Computed values

missing O atom with 2 H atoms added, near the boundary of monoclinic HfO₂(001) on amorphous SiO₂, defect depth 0.5 Å from interface 2, host m-HfO₂
functional: HSE
remark: one site in one model; the passivant doesn't stay bonded at the defect; a nearby site is lower; a lower state of another sort isn't counted; includes a wider rearrangement of the stack; this method missed its lab check
ε(+4/+2) − E_VBM (monoclinic HfO₂): 2.17 eV